DFT results

When a neutral titanium vacancy (V_Ti) in TiPd4 in I4/m, #87 (simulation box of 30 atoms) is calculated with GGA-PBEsol, the average DOS within approximately ±0.4 eV of the Fermi level is 0.847 states/eV per atom. When substitutional oxygen on the hydrogen site (O_H) (1-fold site) in Ca4Rh3H12 in Im-3m, #229 (on 1 of 24 sublattice sites) is calculated with rMS-RPBEl, the average DOS within approximately ±0.4 eV of the Fermi level is 0.095 states/eV per atom. We ran HSE on Y3GaN in R-3m, #166 and found that its average DOS within approximately ±0.4 eV of the Fermi level is 0.328 states/eV per atom. We ran r²SCAN on a neutral Sb vacancy (next to 2 Fe and 8 Zr) in Zr10FeSb5 in C2 (32-atom cell) and found that its average DOS within approximately ±0.4 eV of the Fermi level is 0.864 states/eV per atom, its spin polarization near E_F is 1.97 % and its largest on-site spin moment is 2.709 μ_B. When Au3CuGa2 in Pmmn, #59 is calculated with AM05, the average DOS within approximately ±0.4 eV of the Fermi level is 0.317 states/eV per atom. We ran AM05 on CaCdZn2 in P21/m, #11 and found that its average DOS within approximately ±0.4 eV of the Fermi level is 0.506 states/eV per atom. When a ScTe(11-20) slab in P63/mmc, #194 (8.1 Å slab) is calculated with r²SCAN, the average DOS within approximately ±0.4 eV of the Fermi level is 0.882 states/eV per atom. When La2Pd4GaAl3 in C222, #21 is calculated with MS1, the average DOS within approximately ±0.4 eV of the Fermi level is 0.640 states/eV per atom. We ran MVS on neutral interstitial zinc (Zn_i) in Sr3Zn8Ga3 in P-1, #2 (simulation box of 28 atoms) and found that its average DOS within approximately ±0.4 eV of the Fermi level is 0.354 states/eV per atom. We ran r²SCAN+SOC on neutral antisite bismuth on the palladium sublattice (Bi_Pd) (site 5 of 5) in Pd14AuBi in P4/mmm, #123 (simulation box of 32 atoms) and found that its average DOS within approximately ±0.4 eV of the Fermi level is 1.092 states/eV per atom. When MgPtCu4 in F-43m, #216 is calculated with r²SCAN+SOC, the average DOS within approximately ±0.4 eV of the Fermi level is 0.351 states/eV per atom. We ran HISS on Nb3VGa2C2 in P3m1, #156 and found that its average DOS within approximately ±0.4 eV of the Fermi level is 0.332 states/eV per atom. We ran SG4 on Mg9Zr3Zn2Cu22 in P31m, #157 (middle one of the dopant pairs) and found that its average DOS within approximately ±0.4 eV of the Fermi level is 0.411 states/eV per atom. We ran v2-sregTM on substitutional silicon on the gallium site (Si_Ga) (site 1 of 3) in La2Pd3InGa4 in C222, #21 (on 1 of 12 sublattice sites) and found that its average DOS within approximately ±0.4 eV of the Fermi level is 0.550 states/eV per atom. When Ta4Al3 in P6/mmm, #191 is calculated with optB88-vdW, the average DOS within approximately ±0.4 eV of the Fermi level is 0.753 states/eV per atom. When substitutional arsenic on the sulfur site (As_S) (next to 3 Nb) in NbMoS2Se2 in Imm2, #44 (on 1 of 8 sublattice sites) is calculated with HSE06+D3(BJ), the average DOS within approximately ±0.4 eV of the Fermi level is 0.252 states/eV per atom. We ran r²SCAN on neutral antisite ruthenium on the titanium sublattice (Ru_Ti) (8-fold site) in Ti3TaRu2 in P4/mmm, #123 (simulation box of 24 atoms) and found that its average DOS within approximately ±0.4 eV of the Fermi level is 0.815 states/eV per atom. We ran GGA-PBEsol on substitutional gold on the palladium site (Au_Pd) (next to 12 Pd) in TiPd7 in C2/m, #12 (on 1 of 28 sublattice sites) (remark: doubtful: it relaxed to a cell whose proportions differ from the given one's by over 8%) and found that its average DOS within approximately ±0.4 eV of the Fermi level is 0.832 states/eV per atom. When a neutral C interstitial in Mg4YCu2 in R-3m (28-atom cell) is calculated with r²SCAN+SOC, the average DOS within approximately ±0.4 eV of the Fermi level is 0.358 states/eV per atom. When Mn3Fe2Ge3 in Fmmm, #69 is calculated with rVV10, the average DOS within approximately ±0.4 eV of the Fermi level is 0.839 states/eV per atom, the spin polarization near E_F is -9.39 %, the G_VRH is 96.97 GPa, the Young's modulus (Voigt–Reuss–Hill average) is 248.6 GPa, the maximum zone-centre vibrational frequency of the computational cell is 306.7 cm^-1 and the largest on-site spin moment is 2.266 μ_B. We ran GGA-PBEsol on Fe substituting for Ni in CaNi2Zn3 in P6/mmm (1 in 12) (remark: doubtful) and found that its average DOS within approximately ±0.4 eV of the Fermi level is 0.483 states/eV per atom. When substitutional sulfur on the carbon site (S_C) (site 3 of 3) in Ti8C4O3 in C2/m, #12 (on 1 of 8 sublattice sites) is calculated with r²SCAN+SOC, the average DOS within approximately ±0.4 eV of the Fermi level is 0.449 states/eV per atom. We ran GGA-PBEsol on Ni substituting for Co in CuCoGaO4 in Imma (1 in 4) (remark: not the ground state) and found that its average DOS within approximately ±0.4 eV of the Fermi level is 0.657 states/eV per atom, its spin polarization near E_F is -8.96 %, its M_tot per cell is 9.45 μ_B and its largest on-site spin moment is 2.388 μ_B. When NiNb2S6 in C2/m, #12 is calculated with HSE, the average DOS within approximately ±0.4 eV of the Fermi level is 0.079 states/eV per atom.